DFT results

* monoclinic hafnium(IV) oxide (space group P2_1/c), F-Ti pair (F_i–Ti_Hf), charge -2, spin 1/2, about C1 symmetry, nucleus: Hf with 7 O at 2.04 to 2.25 Å, 3.47 Å from the atom with the most spin: hybrid DFT (HSE06) (remark: hardly checked against measurements for such a metal; the isotropic part lacks core polarization) isotropic ¹⁷⁷Hf hyperfine coupling a 4.93 MHz, axial ¹⁷⁷Hf hyperfine coupling b (A∥ = a + 2b) -0.14 MHz
* HfO2 (amorphous) on WSe2 (monolayer), O atom (bonded to 3 Hf at 2.02 to 2.11 Å; 2.7 Å from the defect's centre; 4.5 Å into the amorphous HfO2 from the other interface) at interstitial H (charge +1; 6.7 Å into the amorphous HfO2 from the interface) in a stack: HSE06 ΔSCF on HSE06+D3(BJ) geometries (remark: atoms' shifts narrowly missed their lab check; one small model of the interface; includes a wider rearrangement of the stack) core-level O 1s binding-energy shift (relative to the mean line inside the amorphous HfO2 without the defect) 0.03 eV
* BiSbTe3 (space group P2/m), substitutional Re on the Sb site (Re_Sb), ordered phase of the alloy: r2SCAN+rVV10 with HSE06 band edges (remark: this method missed its lab check) highest stable charge 1 e, lowest stable charge 0.00 e
* GeH(GeH3)(OH)-GeH3 + H2O + H3O⁺ in water, Ge-Ge bond cleavage by acid hydrolysis (cluster model of germanium), with 3 extra water molecules treated explicitly, 1 mol L⁻¹ etchant, direct pathway involving no adduct: ωB97M-V/SMD//B3LYP-D4 (remark: this method missed its lab check; the change with temperature is unreliable; probably too high, as the hydronium must stay beside the bond; ωB97M-V's barriers for Ge and SiGe are far above those from measured etch rates) Gibbs energy barrier at 80 °C (largest rise from the reactants or any minimum reached first) 179.4 kJ/mol, log10 of the Eyring rate per bond in s⁻¹ (80 °C, 1 mol/L of etchant) -13.7, Gibbs energy barrier at 160 °C (largest rise from the reactants or any minimum reached first) 194.9 kJ/mol, log10 of the Eyring rate per bond in s⁻¹ (160 °C, 1 mol/L of etchant) -10.5